Relaxed structures from a DFT study of Cr on Si's site at the Si core of the basal 90° Shockley partial in SiC (P63mc)

They can include metastable forms and reference structures, such as a clean host or a free molecule. Learned potentials proposed many of the starting structures, and made any amorphous part.

The defect in the dipole's cell (C448CrSi447, net moment 2 μB), relaxed in r2SCAN:
896
Lattice="19.5527 -20.1928 -1.5565 17.7566 20.1928 1.5522 0 0 12.3107" pbc="T T T"
Si 8.975 -2.386 -0.185
C 8.89 -5.503 -0.064
C 17.578 -17.965 -0.013
Si 19.369 -17.342 -0.008
C 19.454 -15.449 -0.01
Si 15.938 -14.795 -0.01
Si 21.243 -14.824 -0.011
C 15.97 -12.905 -0.011
C 21.283 -12.921 -0.013
Si 14.205 -12.274 -0.012
Si 19.512 -12.288 -0.012
Si 24.853 -12.31 -0.02
C 14.205 -10.401 -0.013
C 19.521 -10.395 -0.012
C 24.866 -10.399 -0.014
Si 12.429 -9.789 -0.014
Si 17.743 -9.765 -0.011
Si 23.084 -9.756 -0.012
Si 28.433 -9.762 -0.016
C 12.412 -7.916 -0.019
C 17.721 -7.872 -0.011
C 23.077 -7.845 -0.01
C 28.443 -7.833 -0.01
Si 8.883 -7.352 -0.036
Si 14.171 -7.282 -0.012
Si 19.49 -7.24 -0.01
Si 24.859 -7.199 -0.009
Si 30.236 -7.209 -0.016
C 14.131 -5.405 -0.009
C 19.437 -5.35 -0.008
C 24.832 -5.287 -0.004
C 30.263 -5.294 -0.018
Si 10.645 -4.886 -0.02
Si 5.409 -4.812 -0.021
Si 15.875 -4.748 -0.007
Si 21.203 -4.706 -0.01
Si 32.083 -4.692 -0.01
Si 26.623 -4.622 0.029
C 10.653 -3.056 -0.009
C 5.491 -2.926 -0.019
C 15.775 -2.857 0
C 21.088 -2.811 -0.012
C 32.166 -2.787 -0.013
Si 13.989 -2.254 0.003
Si 3.79 -2.238 0.011
Si 19.267 -2.197 -0.006
Si 24.653 -2.112 0.01
Si 30.38 -2.113 -0.022
C 13.786 -0.366 0.027
C 19.057 -0.312 -0.004
C 36.009 -0.304 -0.005
C 26.574 -2.689 0.089
C 4.055 -0.345 0.071
Si 5.932 0.243 0.123
Si 11.991 0.229 0.071
Si 27.185 0.543 0.4
Si 9.406 0.204 1.202
C 8.072 -3.027 1.362
Si 25.079 0.539 1.415
C 8.968 2.095 1.413
C 20.231 -17.98 1.533
C 22.119 -15.466 1.529
C 16.806 -15.432 1.528
Si 23.919 -14.851 1.522
Si 18.584 -14.808 1.527
C 13.325 -12.881 1.528
C 18.623 -12.912 1.527
C 23.953 -12.939 1.521
Si 16.856 -12.281 1.527
Si 22.178 -12.295 1.525
C 11.549 -10.409 1.526
C 16.86 -10.397 1.526
C 22.191 -10.394 1.527
C 27.54 -10.41 1.522
Si 9.773 -9.805 1.523
Si 15.084 -9.776 1.526
Si 20.409 -9.762 1.528
Si 25.761 -9.755 1.525
C 9.765 -7.941 1.51
C 15.063 -7.892 1.525
C 20.392 -7.861 1.529
C 25.763 -7.833 1.529
Si 11.53 -7.324 1.525
Si 16.825 -7.256 1.528
Si 22.168 -7.225 1.529
Si 27.55 -7.19 1.534
C 6.257 -5.455 1.515
C 11.509 -5.463 1.529
C 16.773 -5.371 1.531
C 22.12 -5.33 1.531
C 27.559 -5.271 1.546
Si 8.03 -4.876 1.457
Si 13.242 -4.786 1.529
Si 18.528 -4.725 1.531
Si 23.894 -4.675 1.532
Si 29.386 -4.659 1.534
C 2.889 -2.871 1.541
C 13.168 -2.896 1.541
C 18.414 -2.832 1.534
C 23.779 -2.78 1.532
C 29.457 -2.762 1.537
Si 6.373 -2.358 1.526
Si 11.396 -2.311 1.526
Si 16.611 -2.216 1.541
Si 21.941 -2.174 1.531
Si 33.119 -2.175 1.53
C 21.695 -0.292 1.527
C 33.36 -0.282 1.504
Si 19.895 0.329 1.538
Si 35.161 0.336 1.526
Si 29.933 0.393 1.534
C 14.383 2.178 1.55
C 19.725 2.221 1.541
Si 5.181 2.797 1.544
Si 10.753 2.757 1.515
Si 16.154 2.821 1.545
Si 21.468 2.866 1.539
Si 31.857 2.894 1.546
C 5.248 4.697 1.535
C 10.688 4.659 1.531
C 16.068 4.712 1.542
C 21.395 4.751 1.544
C 31.92 4.78 1.544
Si 7.056 5.308 1.508
Si 12.47 5.315 1.539
Si 17.838 5.355 1.542
Si 23.145 5.407 1.55
Si 28.424 5.461 1.548
C 7.077 7.229 1.526
C 12.444 7.226 1.54
C 17.798 7.251 1.543
C 23.118 7.285 1.546
C 28.425 7.325 1.542
Si 10.655 7.853 1.538
Si 16.013 7.87 1.543
Si 21.341 7.889 1.543
Si 26.65 7.918 1.547
C 10.658 9.771 1.542
C 16.007 9.764 1.544
C 21.328 9.766 1.542
C 26.644 9.779 1.537
Si 14.23 10.401 1.544
Si 19.558 10.397 1.543
Si 24.867 10.385 1.539
C 14.252 12.308 1.547
C 19.572 12.287 1.544
C 24.866 12.252 1.535
Si 16.041 12.929 1.547
Si 21.347 12.899 1.542
C 16.096 14.824 1.549
C 21.389 14.781 1.543
Si 17.892 15.45 1.55
Si 27.665 -2.094 1.608
C 11.156 -0.421 1.592
C 1.344 -0.317 1.551
C 16.393 -0.331 1.558
Si 3.152 0.303 1.568
Si 14.571 0.285 1.583
C 3.353 2.194 1.551
C 30.083 2.288 1.561
C 24.907 2.391 1.553
Si 26.658 2.998 1.604
C 26.662 4.853 1.574
C 18.005 17.346 1.556
Si 16.256 17.994 1.553
C 6.745 -0.522 1.758
C 28.166 -0.241 1.753
C 8.277 -0.526 2.471
Si 8.809 -2.357 2.905
Si 8.883 -7.339 3.045
C 8.879 -5.479 3.019
Si 10.618 -4.831 3.049
Si 24.681 -2.119 3.042
C 24.396 -0.237 3
C 30.822 -0.249 3.024
Si 22.549 0.36 3.048
Si 7.941 2.719 2.972
C 7.954 4.642 3.026
C 17.576 -17.964 3.067
Si 19.366 -17.341 3.07
C 19.452 -15.448 3.067
Si 15.949 -14.781 3.067
Si 21.241 -14.822 3.066
C 15.977 -12.896 3.067
C 21.282 -12.92 3.064
Si 14.208 -12.276 3.068
Si 19.511 -12.288 3.066
Si 24.855 -12.312 3.058
C 14.207 -10.403 3.066
C 19.52 -10.395 3.067
C 24.867 -10.4 3.063
Si 12.432 -9.794 3.064
Si 17.742 -9.766 3.067
Si 23.084 -9.757 3.066
Si 28.433 -9.762 3.064
C 12.419 -7.925 3.059
C 17.72 -7.874 3.067
C 23.077 -7.845 3.068
C 28.443 -7.833 3.073
Si 14.174 -7.283 3.063
Si 19.489 -7.241 3.068
Si 24.859 -7.2 3.068
Si 30.236 -7.208 3.076
C 14.134 -5.406 3.064
C 19.436 -5.352 3.07
C 24.832 -5.29 3.068
C 30.264 -5.29 3.085
Si 5.409 -4.817 3.065
Si 15.875 -4.746 3.07
Si 21.2 -4.707 3.069
Si 32.089 -4.698 3.075
Si 26.622 -4.623 3.073
C 5.496 -2.94 3.073
C 10.575 -2.936 3.056
C 15.771 -2.853 3.077
C 21.082 -2.815 3.07
C 32.184 -2.803 3.081
C 26.571 -2.69 3.073
Si 3.785 -2.248 3.081
Si 13.98 -2.247 3.085
Si 19.265 -2.199 3.073
Si 30.414 -2.112 3.074
C 13.7 -0.366 3.14
C 3.972 -0.349 3.111
C 19.05 -0.314 3.073
C 36.002 -0.302 3.076
Si 5.765 0.24 3.147
Si 0.504 0.321 3.094
Si 17.249 0.311 3.085
Si 32.566 0.36 3.057
C 6.068 2.131 3.067
C 11.662 2.12 3.086
C 17.071 2.204 3.082
C 22.351 2.248 3.081
C 32.711 2.255 3.078
C 27.526 2.38 3.146
Si 2.487 2.831 3.093
Si 13.454 2.782 3.089
Si 18.825 2.843 3.078
Si 24.066 2.934 3.1
Si 34.485 2.871 3.078
Si 29.277 3.001 3.094
C 13.377 4.681 3.08
C 18.741 4.73 3.08
C 24.028 4.805 3.1
C 29.299 4.853 3.083
Si 9.759 5.279 3.065
Si 15.157 5.335 3.082
Si 20.5 5.374 3.082
Si 31.069 5.437 3.082
Si 25.779 5.451 3.104
C 9.758 7.207 3.075
C 15.122 7.238 3.082
C 20.462 7.263 3.082
C 25.768 7.316 3.089
Si 7.978 7.862 3.069
Si 13.333 7.86 3.081
Si 18.683 7.878 3.081
Si 23.992 7.907 3.085
Si 29.31 7.921 3.082
C 13.332 9.766 3.083
C 18.672 9.765 3.082
C 23.983 9.773 3.079
Si 11.554 10.417 3.082
Si 16.899 10.399 3.082
Si 22.21 10.392 3.08
C 11.57 12.341 3.086
C 16.919 12.297 3.084
C 22.217 12.272 3.08
Si 13.367 12.95 3.085
Si 18.7 12.918 3.084
Si 23.99 12.869 3.073
C 13.413 14.85 3.087
C 18.754 14.808 3.087
Si 20.539 15.428 3.085
Si 15.223 15.466 3.088
C 15.33 17.365 3.09
Si 18.911 17.979 3.095
Si 11.821 0.22 3.187
Si 27.876 0.568 3.446
Si 8.339 0.214 4.293
C 8.058 -3.006 4.496
Si 29.974 0.541 4.482
C 8.796 2.081 4.503
C 20.229 -17.978 4.609
Si 22.036 -17.359 4.611
C 22.118 -15.464 4.604
C 16.805 -15.434 4.606
Si 18.583 -14.809 4.607
Si 23.918 -14.849 4.597
C 13.322 -12.888 4.607
C 18.623 -12.913 4.606
C 23.953 -12.938 4.597
Si 16.857 -12.281 4.607
Si 22.178 -12.295 4.602
C 11.55 -10.409 4.603
C 16.86 -10.397 4.606
C 22.191 -10.395 4.604
C 27.539 -10.411 4.599
Si 9.773 -9.807 4.598
Si 15.084 -9.774 4.605
Si 20.409 -9.761 4.605
Si 25.761 -9.755 4.603
C 9.766 -7.944 4.583
C 15.063 -7.89 4.604
C 20.393 -7.86 4.607
C 25.761 -7.831 4.607
Si 11.529 -7.322 4.589
Si 16.824 -7.256 4.606
Si 22.17 -7.223 4.607
Si 27.545 -7.181 4.611
C 6.257 -5.461 4.597
C 11.508 -5.457 4.582
C 16.773 -5.37 4.609
C 22.126 -5.325 4.608
C 27.536 -5.248 4.622
Si 8.021 -4.867 4.556
Si 13.249 -4.797 4.603
Si 18.527 -4.726 4.61
Si 23.904 -4.669 4.606
Si 29.339 -4.606 4.61
C 2.891 -2.865 4.622
C 13.183 -2.917 4.613
C 18.413 -2.833 4.613
C 23.809 -2.765 4.598
C 29.336 -2.628 4.607
Si 11.416 -2.364 4.626
Si 6.377 -2.299 4.609
Si 16.613 -2.217 4.617
Si 21.951 -2.172 4.603
Si 33.131 -2.175 4.611
C 1.358 -0.317 4.643
C 16.407 -0.331 4.624
C 21.697 -0.292 4.583
C 33.368 -0.283 4.609
Si 14.597 0.287 4.64
Si 19.894 0.328 4.603
Si 35.162 0.337 4.618
Si 25.107 0.391 4.591
C 3.367 2.189 4.635
C 14.398 2.18 4.623
C 19.719 2.22 4.617
C 24.954 2.289 4.628
C 30.142 2.393 4.622
Si 10.683 2.684 4.599
Si 5.201 2.782 4.628
Si 16.162 2.824 4.621
Si 21.461 2.866 4.617
Si 31.892 2.937 4.619
C 10.655 4.619 4.61
C 5.255 4.687 4.615
C 16.072 4.714 4.62
C 21.392 4.752 4.62
C 26.659 4.84 4.644
C 31.941 4.81 4.619
Si 7.063 5.294 4.588
Si 12.452 5.295 4.616
Si 17.84 5.357 4.62
Si 23.138 5.419 4.626
Si 28.424 5.451 4.63
C 7.08 7.221 4.604
C 12.436 7.215 4.618
C 17.799 7.252 4.62
C 23.113 7.293 4.623
C 28.425 7.319 4.623
Si 10.653 7.854 4.614
Si 16.014 7.87 4.62
Si 21.338 7.892 4.621
Si 26.65 7.919 4.624
C 10.658 9.771 4.619
C 16.007 9.765 4.621
C 21.327 9.768 4.62
C 26.644 9.778 4.615
Si 14.23 10.404 4.621
Si 19.556 10.397 4.621
Si 24.868 10.387 4.616
C 14.252 12.31 4.623
C 19.571 12.287 4.622
C 24.867 12.257 4.611
Si 16.041 12.93 4.624
Si 21.346 12.899 4.62
C 16.096 14.824 4.626
C 21.388 14.78 4.622
Si 17.892 15.451 4.627
C 18.005 17.349 4.633
Si 16.254 17.994 4.631
Si 27.376 -2.065 4.666
C 6.594 -0.402 4.688
Si 3.178 0.298 4.668
Si 26.665 2.98 4.667
C 11.025 -0.534 4.836
C 26.87 -0.233 4.77
C 9.483 -0.554 5.513
Si 8.975 -2.386 5.97
C 17.575 -17.965 6.144
Si 19.367 -17.342 6.148
C 19.453 -15.449 6.146
Si 15.938 -14.795 6.144
Si 21.242 -14.824 6.145
C 15.97 -12.905 6.144
C 21.283 -12.921 6.142
Si 14.206 -12.274 6.144
Si 19.512 -12.288 6.144
Si 24.853 -12.31 6.136
C 14.205 -10.401 6.143
C 19.521 -10.396 6.144
C 24.865 -10.399 6.141
Si 12.429 -9.789 6.141
Si 17.742 -9.765 6.144
Si 23.084 -9.756 6.143
Si 28.433 -9.762 6.139
C 12.412 -7.916 6.136
C 17.721 -7.872 6.145
C 23.076 -7.846 6.146
C 28.443 -7.833 6.146
Si 8.883 -7.352 6.12
Si 14.171 -7.282 6.143
Si 19.49 -7.241 6.146
Si 24.857 -7.2 6.146
Si 30.236 -7.208 6.138
C 8.89 -5.503 6.092
C 14.131 -5.405 6.146
C 19.437 -5.35 6.147
C 30.262 -5.292 6.134
Si 10.645 -4.887 6.136
Si 5.409 -4.812 6.134
Si 15.875 -4.748 6.149
Si 21.203 -4.706 6.146
Si 32.083 -4.691 6.144
C 10.653 -3.056 6.146
C 5.49 -2.925 6.137
C 21.088 -2.81 6.145
C 32.166 -2.786 6.139
Si 30.379 -2.106 6.129
C 24.246 -0.259 6.11
C 30.665 -0.216 6.079
Si 22.495 0.352 6.133
Si 32.503 0.371 6.125
C 11.689 2.121 6.142
Si 7.952 2.723 6.09
C 7.958 4.645 6.125
Si 9.759 5.282 6.144
Si 7.978 7.862 6.146
C 24.828 -5.289 6.151
Si 26.617 -4.625 6.18
C 15.775 -2.857 6.156
C 26.558 -2.697 6.233
Si 13.99 -2.254 6.158
Si 3.79 -2.238 6.166
Si 19.267 -2.197 6.15
Si 24.644 -2.118 6.166
C 13.786 -0.366 6.182
C 4.054 -0.345 6.227
C 19.058 -0.312 6.154
C 36.007 -0.303 6.155
Si 11.992 0.229 6.226
Si 0.497 0.323 6.17
Si 17.243 0.311 6.166
C 6.098 2.14 6.184
C 17.068 2.204 6.163
C 22.345 2.247 6.151
C 32.701 2.257 6.156
C 27.509 2.362 6.213
Si 13.466 2.794 6.153
Si 18.825 2.841 6.159
Si 24.063 2.936 6.151
Si 34.482 2.868 6.159
Si 29.267 2.951 6.172
C 13.382 4.688 6.155
C 18.741 4.729 6.159
C 24.026 4.805 6.157
C 29.292 4.823 6.167
Si 15.16 5.338 6.157
Si 20.5 5.373 6.16
Si 31.063 5.426 6.159
Si 25.779 5.452 6.174
C 9.759 7.21 6.152
C 15.124 7.24 6.158
C 20.463 7.262 6.16
C 25.767 7.317 6.164
Si 13.334 7.859 6.156
Si 18.683 7.878 6.16
Si 23.992 7.907 6.161
Si 29.31 7.921 6.159
C 13.334 9.764 6.158
C 18.672 9.765 6.16
C 23.983 9.773 6.156
Si 11.556 10.413 6.158
Si 16.898 10.399 6.16
Si 22.21 10.392 6.158
C 11.575 12.33 6.163
C 16.919 12.298 6.162
C 22.217 12.271 6.158
Si 13.37 12.947 6.164
Si 18.7 12.919 6.162
Si 23.991 12.867 6.152
C 13.419 14.846 6.168
C 18.754 14.809 6.165
Si 20.539 15.431 6.163
Si 15.226 15.465 6.167
C 15.337 17.363 6.17
Si 18.913 17.98 6.176
Si 5.932 0.243 6.278
Si 27.178 0.54 6.479
Si 9.406 0.204 7.357
C 8.072 -3.027 7.518
Si 8.03 -4.876 7.612
Si 25.09 0.539 7.573
C 8.968 2.095 7.568
C 20.23 -17.98 7.689
C 22.119 -15.466 7.685
C 16.803 -15.434 7.683
Si 23.919 -14.851 7.677
Si 18.582 -14.809 7.683
C 13.326 -12.882 7.683
C 18.622 -12.913 7.682
C 23.953 -12.939 7.677
Si 16.855 -12.282 7.682
Si 22.178 -12.296 7.681
C 11.549 -10.409 7.681
C 16.86 -10.398 7.682
C 22.191 -10.395 7.682
C 27.54 -10.41 7.677
Si 9.773 -9.806 7.678
Si 15.084 -9.776 7.682
Si 20.409 -9.762 7.683
Si 25.76 -9.755 7.68
C 9.765 -7.942 7.666
C 15.063 -7.893 7.681
C 20.392 -7.862 7.685
C 25.762 -7.833 7.684
Si 11.53 -7.324 7.681
Si 16.825 -7.256 7.684
Si 22.168 -7.225 7.685
Si 27.549 -7.19 7.689
C 6.257 -5.455 7.671
C 11.509 -5.463 7.684
C 16.773 -5.371 7.687
C 22.12 -5.33 7.686
C 27.558 -5.27 7.699
Si 13.242 -4.786 7.684
Si 18.528 -4.726 7.687
Si 23.894 -4.676 7.689
Si 29.388 -4.663 7.689
C 2.889 -2.87 7.697
C 13.168 -2.896 7.697
C 18.414 -2.832 7.69
C 23.78 -2.78 7.692
C 29.46 -2.77 7.689
Si 6.373 -2.358 7.681
Si 11.396 -2.311 7.681
Si 16.611 -2.216 7.697
Si 21.942 -2.174 7.689
Si 33.114 -2.174 7.685
Si 27.664 -2.107 7.727
C 11.156 -0.421 7.747
C 1.344 -0.317 7.708
C 16.393 -0.331 7.714
C 21.697 -0.292 7.688
C 28.192 -0.287 7.738
C 33.346 -0.28 7.668
Si 3.151 0.303 7.724
Si 14.571 0.285 7.738
Si 19.896 0.329 7.696
Si 35.154 0.336 7.686
Si 29.926 0.396 7.672
C 3.352 2.194 7.707
C 14.383 2.178 7.705
C 19.726 2.221 7.697
C 30.084 2.289 7.706
C 24.91 2.388 7.702
Si 5.181 2.797 7.7
Si 10.753 2.757 7.67
Si 16.154 2.821 7.701
Si 21.469 2.866 7.695
Si 31.857 2.895 7.697
Si 26.654 3.009 7.739
C 5.248 4.697 7.691
C 10.688 4.659 7.686
C 16.068 4.712 7.698
C 21.396 4.75 7.7
C 31.921 4.78 7.698
C 26.66 4.862 7.717
Si 7.056 5.308 7.664
Si 12.469 5.315 7.694
Si 17.838 5.355 7.698
Si 23.147 5.406 7.705
Si 28.426 5.459 7.703
C 7.077 7.229 7.682
C 12.444 7.226 7.696
C 17.798 7.251 7.698
C 23.118 7.284 7.701
C 28.426 7.324 7.698
Si 10.655 7.853 7.693
Si 16.013 7.87 7.698
Si 21.341 7.888 7.699
Si 26.651 7.917 7.702
C 10.658 9.771 7.697
C 16.007 9.764 7.699
C 21.329 9.766 7.697
C 26.644 9.778 7.693
Si 14.23 10.401 7.699
Si 19.558 10.397 7.699
Si 24.867 10.385 7.695
C 14.252 12.308 7.702
C 19.572 12.287 7.7
C 24.866 12.252 7.69
Si 16.041 12.929 7.702
Si 21.347 12.899 7.697
C 16.096 14.824 7.705
C 21.389 14.781 7.698
Si 17.892 15.45 7.705
C 18.004 17.347 7.712
Si 16.255 17.994 7.709
C 6.745 -0.522 7.914
C 8.277 -0.527 8.627
Si 8.809 -2.357 9.061
Si 7.941 2.719 9.127
C 17.571 -17.965 9.222
Si 19.364 -17.342 9.225
C 19.451 -15.449 9.223
Si 15.945 -14.785 9.223
Si 21.24 -14.823 9.222
C 15.975 -12.899 9.223
C 21.281 -12.921 9.22
Si 14.208 -12.277 9.223
Si 19.51 -12.288 9.222
Si 24.855 -12.312 9.213
C 14.207 -10.404 9.222
C 19.52 -10.396 9.222
C 24.867 -10.4 9.219
Si 12.432 -9.794 9.219
Si 17.741 -9.767 9.222
Si 23.085 -9.756 9.221
Si 28.433 -9.762 9.219
C 12.418 -7.926 9.214
C 17.72 -7.874 9.223
C 23.078 -7.845 9.223
C 28.443 -7.833 9.228
Si 8.883 -7.339 9.2
Si 14.174 -7.283 9.218
Si 19.49 -7.241 9.224
Si 24.86 -7.199 9.223
Si 30.236 -7.21 9.231
C 8.879 -5.479 9.175
C 14.134 -5.406 9.219
C 19.436 -5.352 9.226
C 24.835 -5.287 9.224
C 30.265 -5.296 9.24
Si 5.409 -4.817 9.22
Si 10.618 -4.831 9.204
Si 15.875 -4.746 9.226
Si 21.201 -4.708 9.225
Si 32.087 -4.698 9.23
Si 26.627 -4.619 9.229
C 5.496 -2.94 9.228
C 10.575 -2.936 9.211
C 15.771 -2.853 9.233
C 21.083 -2.815 9.226
C 32.179 -2.801 9.235
C 26.585 -2.678 9.229
Si 3.785 -2.248 9.236
Si 13.98 -2.248 9.24
Si 19.265 -2.199 9.229
Si 24.69 -2.118 9.201
Si 30.406 -2.119 9.23
C 19.049 -0.315 9.229
C 35.998 -0.302 9.233
C 24.417 -0.235 9.165
C 30.774 -0.247 9.192
Si 17.249 0.311 9.241
Si 22.559 0.361 9.208
Si 32.539 0.363 9.22
C 6.068 2.131 9.223
C 11.662 2.12 9.241
C 17.071 2.204 9.237
C 22.356 2.248 9.236
C 32.701 2.254 9.235
Si 2.486 2.83 9.249
Si 13.453 2.782 9.245
Si 18.826 2.844 9.234
Si 34.479 2.869 9.234
Si 29.275 2.987 9.246
C 7.954 4.642 9.181
C 13.377 4.681 9.236
C 18.741 4.731 9.236
C 29.303 4.849 9.237
Si 9.759 5.279 9.22
Si 15.157 5.335 9.237
Si 20.5 5.374 9.237
Si 31.069 5.435 9.237
C 9.758 7.207 9.23
C 15.122 7.238 9.237
C 20.463 7.263 9.237
C 25.769 7.313 9.245
Si 7.978 7.862 9.224
Si 13.333 7.86 9.237
Si 18.683 7.878 9.237
Si 23.994 7.905 9.24
Si 29.311 7.919 9.237
C 13.332 9.766 9.238
C 18.672 9.765 9.237
C 23.983 9.771 9.234
Si 11.554 10.417 9.236
Si 16.899 10.399 9.238
Si 22.211 10.391 9.236
C 11.569 12.341 9.24
C 16.919 12.297 9.24
C 22.217 12.271 9.235
Si 13.367 12.95 9.24
Si 18.7 12.918 9.24
Si 23.99 12.869 9.229
C 18.754 14.808 9.242
C 13.412 14.85 9.241
Si 20.539 15.428 9.24
Si 15.222 15.467 9.243
C 15.327 17.366 9.245
C 13.7 -0.366 9.295
C 3.972 -0.35 9.266
Si 5.766 0.24 9.302
Si 11.821 0.22 9.342
Si 0.502 0.321 9.25
C 27.523 2.435 9.278
Si 24.073 2.932 9.256
C 24.031 4.802 9.254
Si 25.783 5.447 9.26
Si 18.911 17.979 9.251
Cr 27.764 0.532 9.486
Si 8.34 0.214 10.449
C 9.766 -7.944 10.739
Si 11.529 -7.322 10.744
C 11.508 -5.457 10.737
Si 8.021 -4.867 10.711
C 8.058 -3.006 10.651
C 21.698 -0.292 10.737
Si 29.906 0.525 10.663
C 8.796 2.082 10.658
Si 7.063 5.294 10.743
C 20.229 -17.978 10.763
Si 22.036 -17.359 10.766
C 22.118 -15.464 10.759
C 16.802 -15.436 10.762
Si 18.582 -14.81 10.763
Si 23.918 -14.849 10.752
C 13.322 -12.889 10.762
C 18.622 -12.913 10.761
C 23.953 -12.938 10.752
Si 16.856 -12.282 10.762
Si 22.178 -12.295 10.757
C 11.55 -10.409 10.758
C 16.859 -10.398 10.762
C 22.191 -10.394 10.759
C 27.539 -10.411 10.755
Si 9.773 -9.807 10.753
Si 15.084 -9.774 10.76
Si 20.409 -9.761 10.761
Si 25.761 -9.755 10.758
C 15.063 -7.89 10.759
C 20.394 -7.859 10.762
C 25.762 -7.831 10.762
Si 16.824 -7.256 10.761
Si 22.171 -7.222 10.762
Si 27.545 -7.181 10.767
C 6.257 -5.462 10.752
C 16.772 -5.371 10.764
C 22.128 -5.324 10.763
C 27.537 -5.246 10.779
Si 13.249 -4.798 10.758
Si 18.527 -4.726 10.765
Si 23.906 -4.668 10.762
Si 29.344 -4.614 10.767
C 2.891 -2.865 10.777
C 13.182 -2.917 10.768
C 18.412 -2.833 10.768
C 23.815 -2.764 10.754
C 29.348 -2.648 10.766
Si 11.415 -2.364 10.781
Si 6.377 -2.299 10.764
Si 16.612 -2.217 10.772
Si 21.954 -2.172 10.758
Si 33.126 -2.175 10.766
Si 27.413 -2.069 10.829
C 6.594 -0.402 10.843
C 1.359 -0.317 10.797
C 16.406 -0.331 10.779
C 33.353 -0.283 10.764
Si 3.179 0.298 10.823
Si 14.596 0.287 10.795
Si 19.895 0.328 10.758
Si 35.154 0.337 10.773
Si 25.148 0.397 10.755
C 3.367 2.188 10.79
C 14.398 2.18 10.778
C 19.721 2.221 10.772
C 24.958 2.291 10.789
C 30.123 2.377 10.784
Si 10.683 2.684 10.754
Si 5.201 2.782 10.783
Si 16.162 2.824 10.776
Si 21.464 2.866 10.772
Si 31.88 2.928 10.778
Si 26.67 2.969 10.829
C 10.655 4.619 10.765
C 5.255 4.687 10.771
C 16.072 4.714 10.775
C 21.394 4.752 10.775
C 26.663 4.836 10.804
C 31.934 4.803 10.776
Si 12.452 5.295 10.771
Si 17.84 5.357 10.775
Si 23.141 5.418 10.781
Si 28.427 5.446 10.785
C 7.08 7.221 10.759
C 12.436 7.215 10.773
C 17.799 7.252 10.775
C 23.114 7.292 10.778
C 28.426 7.316 10.778
Si 10.653 7.854 10.77
Si 16.014 7.87 10.775
Si 21.339 7.891 10.776
Si 26.652 7.915 10.781
C 10.658 9.772 10.774
C 16.007 9.765 10.776
C 21.327 9.768 10.775
C 26.644 9.776 10.77
Si 14.23 10.404 10.776
Si 19.557 10.397 10.776
Si 24.869 10.386 10.772
C 14.252 12.311 10.778
C 19.571 12.287 10.778
C 24.867 12.256 10.767
Si 16.041 12.93 10.779
Si 21.346 12.898 10.775
C 16.096 14.825 10.781
C 21.389 14.779 10.777
Si 17.892 15.451 10.782
C 18.003 17.35 10.788
Si 16.252 17.995 10.786
C 11.025 -0.534 10.991
C 26.93 -0.243 11.023
C 9.483 -0.554 11.668
C 30.642 -0.222 12.246
Si 7.953 2.723 12.246
C 24.25 -0.255 12.259
Si 0.498 0.322 12.323
Si 17.242 0.311 12.321
Si 22.499 0.353 12.283
Si 32.493 0.369 12.284
C 6.099 2.14 12.339
C 11.689 2.121 12.297
C 17.068 2.204 12.317
C 22.347 2.247 12.306
C 32.695 2.254 12.313
Si 13.466 2.794 12.308
Si 18.825 2.841 12.313
Si 24.065 2.938 12.31
Si 29.262 2.949 12.337
Si 34.478 2.867 12.315
C 7.958 4.645 12.281
C 13.382 4.688 12.311
C 18.741 4.729 12.314
C 24.027 4.806 12.314
C 29.291 4.822 12.326
Si 9.759 5.282 12.3
Si 15.16 5.338 12.312
Si 20.5 5.373 12.315
Si 25.782 5.445 12.335
Si 31.061 5.425 12.316
C 9.759 7.21 12.307
C 15.124 7.24 12.313
C 20.463 7.263 12.315
C 25.769 7.312 12.321
Si 7.978 7.862 12.302
Si 13.334 7.859 12.311
Si 18.683 7.878 12.315
Si 23.993 7.905 12.317
Si 29.31 7.921 12.314
C 13.334 9.764 12.313
C 18.672 9.765 12.315
C 23.983 9.771 12.312
Si 11.556 10.412 12.314
Si 16.898 10.399 12.316
Si 22.211 10.391 12.313
C 11.575 12.329 12.319
C 16.918 12.298 12.317
C 22.217 12.271 12.313
Si 13.37 12.947 12.319
Si 18.7 12.919 12.317
Si 23.991 12.866 12.308
C 13.418 14.847 12.323
C 18.754 14.809 12.319
Si 20.539 15.43 12.318
Si 15.225 15.466 12.322
C 15.334 17.364 12.325
Si 18.913 17.98 12.331
C 27.509 2.361 12.39
